With r2SCAN+rVV10, we obtain for the etch step *Ga + *OH + HBr(g) → *Ga-Br + H2O(g) (HBr turning OH into H2O) on GaN(10-10) with each topmost Ga capped by one OH and each topmost N by one H (0.99 nm² slab model) (remark: the saddle covers only a later part of the step; charges from the smooth valence density) a Bader effective charge of the reacting Ga atom at the reaction's saddle point of 1.62 e, a Bader effective charge of the reacting O atom at the reaction's saddle point of -1.34 e, a Bader effective charge of the reacting Br atom at the reaction's saddle point of -0.62 e and a Bader effective charge of the reacting H atom at the reaction's saddle point of 0.64 e.
Calculations on the reaction CH3* + H* → CH4(g) (recombinative desorption) at two top atoms that surface each other across a trough (Ga-CH3 and As-H) on otherwise clean GaAs(110) (1.35 nm² cell) with r2SCAN+rVV10 yield a Bader partial charge of the reacting gallium atom at the transition state of 0.83 e, a Bader partial charge of the reacting arsenic atom at the transition state of -0.62 e, a Bader partial charge of the reacting hydrogen atom at the transition state of 0.14 e and a Bader partial charge of the reacting carbon atom at the transition state of -0.46 e.